Simulation summary

formula, case, method, remark, critical recoil energy [eV], recoil threshold energy normalised by the frozen-atom removal energy
"Si(111), with one H on each top Si atom, then modified (added HCl: 3.5 per nm²)", "recoil ejection of SiCl3 from the surface, kick along the outward normal to the group SiCl3 as a whole, which has 1 Si-Si bond to the surface and whose Si lies 1.10 Å below the highest atom, 1.15 nm² cell at 0 K", r2SCAN molecular dynamics, this method missed its lab check on differences between elements' cohesive energies; the threshold for a recoil of one of its atoms alone could be quite different, 3.77, 1.35